Simulation summary

According to HSE, Hg substituting for In (site 2 of 3) in Cu4In3Sn in Pmm2 (1 in 12) has a near-Fermi-level density of states (DOS, window half-width ≈ 0.4 eV) of 0.264 states/eV per atom. At the TM level, Zr3Co2Au in P4/mmm (remark: doubtful: the cells may be in different spin or electronic states, so their differences needn't come from the stated change) shows a near-Fermi-level density of states (DOS, window half-width ≈ 0.4 eV) of 0.862 states/eV per atom. At the HSE level, copper on the iridium site (CuIr) in IrIn6 in P4/mmm (1 of 4 replaced) shows a near-Fermi-level density of states (DOS, window half-width ≈ 0.4 eV) of 0.411 states/eV per atom. According to LDA, Zr3Se2 in Fmmm has a near-Fermi-level density of states (DOS, window half-width ≈ 0.4 eV) of 0.563 states/eV per atom. According to GGA-PBEsol, tungsten on the molybdenum site (WMo) in molybdenum phosphide in P3m1 (1 of 18 replaced) has a near-Fermi-level density of states (DOS, window half-width ≈ 0.4 eV) of 0.399 states/eV per atom. At the HSE level, manganese on the copper site (MnCu) in HfCuAl5 in P4/mmm (1 of 4 replaced) shows a near-Fermi-level density of states (DOS, window half-width ≈ 0.4 eV) of 0.277 states/eV per atom. At the r2SCAN+SOC level, Ca4Cu in P-1 shows a near-Fermi-level density of states (DOS, window half-width ≈ 0.4 eV) of 0.897 states/eV per atom. According to TM, bismuth on the platinum site (BiPt) in K2BaPtO4 in I-4m2 (1 of 4 replaced) has a near-Fermi-level density of states (DOS, window half-width ≈ 0.4 eV) of 0.803 states/eV per atom. According to HSE, scandium on the molybdenum site (ScMo) in β-molybdenum diboride in R-3m (1 of 8 replaced) has a near-Fermi-level density of states (DOS, window half-width ≈ 0.4 eV) of 0.199 states/eV per atom. According to AM05, Ni substituting for Mn in MnRh2Al in Fm-3m (1 in 8) has a near-Fermi-level density of states (DOS, window half-width ≈ 0.4 eV) of 0.621 states/eV per atom, a spin polarisation of the electronic states near the Fermi level of 57.00 %, a total spin magnetic moment of the cell of 30.61 μB and a maximum local spin moment of 3.413 μB. At the r2SCAN+SOC level, arsenic on the germanium site (AsGe) (next to 2 Ge and 2 Sn) in SnGe in Cm (1 of 18 replaced) shows a near-Fermi-level density of states (DOS, window half-width ≈ 0.4 eV) of 0.123 states/eV per atom. At the GGA-PBEsol level, Nb6IrAu in Pm-3 shows a near-Fermi-level density of states (DOS, window half-width ≈ 0.4 eV) of 0.908 states/eV per atom, a G_VRH of 92.28 GPa, an E_VRH of 242.9 GPa, a C11 of 410.4 GPa, a C12 of 125.7 GPa and a C44 of 68.55 GPa. At the r²SCAN level, a neutral vacant niobium site (VNb) (next to 1 C and 5 N) in Nb3CN2 in Cmc2_1 (simulation box of 24 atoms) shows a near-Fermi-level density of states (DOS, window half-width ≈ 0.4 eV) of 0.327 states/eV per atom. According to SOGGA, ScHfPd4Si2 in Amm2 has a near-Fermi-level density of states (DOS, window half-width ≈ 0.4 eV) of 0.465 states/eV per atom. According to r²SCAN, AgCu6In in P-6m2 has a near-Fermi-level density of states (DOS, window half-width ≈ 0.4 eV) of 0.252 states/eV per atom. According to HSE, platinum on the nickel site (PtNi) in Ni2In3 in P-3m1 (1 of 12 replaced) has a near-Fermi-level density of states (DOS, window half-width ≈ 0.4 eV) of 0.267 states/eV per atom.